## monoclinic NiPtAu2Ag4 (space group Pm), +3% isotropic strain within the (001) plane
r2SCAN results
near-Fermi-level density of states (DOS, window half-width ≈ 0.2 eV): 0.476 states/eV per atom
energy relative to the unstrained structure: 18.04 meV/atom
⟨σ∥⟩ (tension positive): 5.417 GPa